Simulation summary

With HSE06, we obtain for LiMgLaPd2 (I-4m2) (+0.8% uniaxial strain along [100]) a frequency of the lowest Γ-point optical mode (negative values denote imaginary frequencies) of 79.81 1/cm.
With PET-OMAD-S+D3(BJ) (machine-learned potential), we obtain for BeZn4SeTe4 (R3m) a frequency of the lowest Γ-point optical mode (negative values denote imaginary frequencies) of 30.27 1/cm, an orientation-averaged phonon thermal conductivity at room temperature of 11.52 W/m·K, a lattice thermal conductivity κ_⊥ (normal to c) at room temperature of 12.76 W/m·K, a lattice contribution to the c-axis thermal conductivity at room temperature of 9.045 W/m·K and a directionally averaged lattice thermal conductivity at room temperature without isotope scattering of 12.04 W/m·K.
Calculations on MgCo2In (Fm-3m) with PBEsol yield a frequency of the lowest Γ-point optical mode (negative values denote imaginary frequencies) of 178.5 1/cm.
Calculations on Ta5Ni2 (I4/mmm) with r2SCAN yield a frequency of the lowest Γ-point optical mode (negative values denote imaginary frequencies) of 62.83 1/cm.
Calculations on SrAg2PbS4 (I-42m) (+1.5% uniaxial strain along [100]) with WC yield a frequency of the lowest Γ-point optical mode (negative values denote imaginary frequencies) of 46.81 1/cm.
Calculations on TaNiAs (P63/mmc) with HSE12s yield a frequency of the lowest Γ-point optical mode (negative values denote imaginary frequencies) of 94.12 1/cm.
With r2SCAN, we obtain for MoNi2 (Fd-3m) (on the lattice of NbNi2) a frequency of the lowest Γ-point optical mode (negative values denote imaginary frequencies) of 70.89 1/cm.
With r2SCAN, we obtain for Pt4Pd3Si (I4/mmm) (+1.12% shear strain between [110] and [001]) a frequency of the lowest Γ-point optical mode (negative values denote imaginary frequencies) of 69.91 1/cm.
Calculations on Ba2CaSeO6 (Fm-3m) with PBEsol yield a frequency of the lowest Γ-point optical mode (negative values denote imaginary frequencies) of 111.7 1/cm, a mean electronic dielectric constant ε_∞ of 4.229, a directionally averaged long-wavelength refractive index of 2.056 and a signed birefringence (n_ε − n_ω) of 0.000.
With PET-MAD-S 1.6 (machine-learned potential), we obtain for Ta2MoN3 (R32) (+2% uniaxial strain along [0001]) a frequency of the lowest Γ-point optical mode (negative values denote imaginary frequencies) of 173.4 1/cm.
With r2SCAN, we obtain for Ra2AsI (R-3m) (-3% uniaxial strain along [11-20]) a frequency of the lowest Γ-point optical mode (negative values denote imaginary frequencies) of 49.19 1/cm, a mean electronic dielectric constant ε_∞ of 5.343 and a directionally averaged long-wavelength refractive index of 2.312.
With HISS, we obtain for K2TeBr4I2 (I4/m) a frequency of the lowest Γ-point optical mode (negative values denote imaginary frequencies) of 16.73 1/cm.